First-principles data

SnPtS4 in P-3m1, Se substituting for S (site 1 of 4), 1 in 24 by vdW-DF-cx => calculated largest spacing between adjacent energy levels near the Fermi level 0.434 eV, calculated highest occupied to lowest unoccupied eigenvalue gap 0.434 eV
AgLi₂NaI₄(100) surface in I-42m, 6.6 Å thick film by r2SCAN => CBM depth below vacuum 2.88 eV
Rb2ZnGeSe4 in I-42m, S substituting for Se, 1 in 16 by HSE06 => a 8.341 Å, lattice parameter c 6.642 Å, doped-site bond distance d_avg, averaged over the 2 nearest neighbours 2.329 Å, relative change in mean atomic volume -0.630 %
Co₂CrTi in P4/mmm, neutral Co vacancy (V_Co), 32-atom supercell by r2SCAN (remark: doubtful) => average outward displacement of the defect's nearest neighbors -0.076 Å, maximum host-atom displacement 0.101 Å
ZnSnO₂(010) surface in Pm, 11.9 Å thick film by vdW-DF2 => calculated direct band gap 1.385 eV
Sr2CoOsO6 in I4/m, (100) surface, 5.5 Å film by r2SCAN => CBM depth below vacuum 3.81 eV
Al₆RhIr₃ in P3m1, neutral Al vacancy (V_Al) (site 5 of 6), 30 atoms per supercell, pure elements as reference by HSE06 (remark: doubtful: it includes the strain energy of another functional's geometry) => E_form 3.61 eV
InZrY₂O in P4/mmm, neutral Zr on the Y site (Zr_Y), 30-atom supercell by PBEsol => DOS within ~0.4 eV of EF 0.712 states/eV per atom